Calculated properties

r2SCAN run on Cl impurity in the Σ17 (410)/[001] symmetrical tilt grain boundary of fcc Cu, one solute atom per 0.79 nm² (remark: only its sign was checked against measurements) finished: Rice-Wang change in work of separation per solute atom, solute at its most stable site on either fracture surface (negative if embrittling) = -2.92 eV, work of separation with solute minus that without, per area (solute at the most stable site of either fracture surface) = -0.59 J/m^2
r2SCAN run on Ag at the Σ7 (321)[-111] symmetric tilt grain boundary in bcc Mo, one solute atom per 0.93 nm² (remark: only its sign was checked against measurements) finished: solute-induced change in the work of separation per solute atom in the Rice-Wang model, solute staying where cleavage leaves it (negative = embrittling) = -0.61 eV, change in work of separation per unit area (solute left in its as-cleaved position) = -0.11 J/m^2